Simulation summary

Compound	Space group	System	Theory	Remark	Result	measured
NbO(AsO₄)	No. 85	-	r²SCAN	-	B0 59 GPa	-
Gd16Bi15SbO48	R3	-	HSE06	-	calculated Eg 3.83 eV	-
TaSb₃O₇	No. 20	-	r²SCAN	-	volume per atom 14.8 A^3/atom	-
ordered AgIn₀.₉₃₇₅Ga₀.₀₆₂₅SeS	No. 5	(100) surface plane	r²SCAN	perhaps lowered by a distortion	E_surf 0.53 J m-2	-
Sm3GaS6	Cmc21	-	HSE06	4f levels left out	calculated smallest valence-to-conduction band separation at the same k-point 3.02 eV; calculated band gap with SOC 2.94 eV	-
Pd2Cu3	P4/mmm	neutral Pd vacancy, Pd-rich	r²SCAN	-	formation enthalpy 1.30 eV	-
GeTe₇S₈O₃₂	No. 1	-	HSE06	-	calculated band gap with SOC 4.14 eV; density ρ 3.89 g/cm3; decomposition energy ΔEd (compound minus competing phases) 109 meV/atom	-
Ca₇Au(O₂)₈	No. 1	(011̄) surface plane	PBEsol	-	E_surf 0.52 J m-2	-
Zr₅Sn₃S	No. 193	(0001) surface plane, terminated at a different atomic plane	r²SCAN	-	E_surf 1.56 J m-2	-
Sc₃Zn₃N	No. 227	-	r²SCAN	-	density ρ 5.31 g/cm3; decomposition energy ΔEd (compound minus competing phases) -3 meV/atom; atomization energy per atom 3.96 eV/atom; Fermi-level density of states 0.41 per eV per atom	-
ordered Mg₂.₅Zn₀.₅N₂	No. 59	-	r²SCANh	-	volume per atom 12.1 A^3/atom	-
V2O3	Ia-3	-	HSE06	-	calculated Eg 2.22 eV	V2O3 (phase not stated): band gap = 0.6 eV (approximate, insulating phase below about 150 K)
CuIn₃Sb₂Te₂	No. 115	-	PBEsol	-	Wulff-shape surface energy Σγ_hkl A_hkl/ΣA_hkl 0.40 J m-2; percentage of total facet area from the dominant form in the equilibrium morphology 32 %; flatness of the crystal's equilibrium form 1.37; equilibrium crystal shape (ECS) elongation 1; sphericity of the equilibrium crystal shape 0.92; nanoparticle formation energy (size 5 nm) -0.034 eV/atom	-
Na₂HgSnS₄	No. 82	-	r²SCAN	-	shear modulus of elasticity 8 GPa; Young modulus 23 GPa	-
beta-silicon nitride	-	-	a fit to the RPA's screening (on r²SCAN's bands)	-	inverse screening length 1.44 Å⁻¹	-
FeRu₁₆Si₁₅	No. 225	-	r²SCAN	-	volume per atom 12.4 A^3/atom	-